Computed values

## monoclinic Y3NiTe2 (space group No. 12)
RPBE results
E_ads(N) from RPBE: -1.75 eV

## rhombohedral BaAgF6 (space group No. 166)
r2SCAN results
elongation of the equilibrium crystal shape: 2.03
equilibrium crystal shape (ECS) flatness: 1
surface area fraction of the dominant form on the equilibrium crystal shape: 74 %
area-weighted mean surface energy from the Wulff construction: 0.22 J/m^2
energy of formation of a 5 nm nanocrystal: -2.213 eV atom⁻¹
Wulff crystal sphericity: 0.85

## AgHfF6 (space group C2/m)
r2SCAN+rVV10 results
crystal density: 4.80 g/cm^3
decomposition energy ΔE_d (compound minus competing phases): 113 meV per atom
atomization energy per atom: 4.86 eV atom⁻¹

## orthorhombic YAgSe (space group No. 62)
r2SCAN+rVV10 results
total magnetic moment per atom: 0.0 μB per atom

## orthorhombic MgV2Mo6S16 (space group No. 58)
r2SCAN results
formation energy from the elements: -1.0 eV atom⁻¹

## monoclinic Cs2SbOF5 (space group No. 8)
HSE06 results
calculated E_g: 5.1 eV

## NaLuO2 (space group R-3m)
r2SCAN+rVV10 results
volume: 13 A^3/atom

## In3(PO4)2 (space group I-43d)
r2SCAN results
shear modulus: 24 GPa
elastic modulus: 64 GPa

## Li2MgGa4Te8 (space group P1), (100) surface
r2SCAN results
surface energy per unit area: 0.3 J/m^2

## monoclinic Fe3Te4 (001) (space group No. 12)
r2SCAN results
H adsorption energy (r2SCAN): 0.65 eV

## BaSi4O9 (space group C2/m)
PBE0 results
volume: 15 A^3/atom

## rhombohedral Y3HfN4 (space group No. 166)
r2SCAN results
volume: 14 A^3/atom

## tetragonal SrIr2Si2 (space group No. 129)
r2SCAN results
total magnetic moment per atom: 0.0 μB per atom

## monoclinic Cu2Nb7TcO20F (space group No. 8)
r2SCANh results
formation energy from the elements: -2.5 eV atom⁻¹

## trigonal ErScBi2 (space group No. 164)
r2SCAN+rVV10 results
formation energy from the elements: -0.9 eV atom⁻¹

## triclinic Na6Ba3Zr26N39 (space group No. 1)
r2SCAN results
crystal density: 5.35 g/cm^3
decomposition energy ΔE_d (compound minus competing phases): 41 meV per atom
atomization energy per atom: 6.31 eV atom⁻¹
density of states at the Fermi level: 0.23 per eV per atom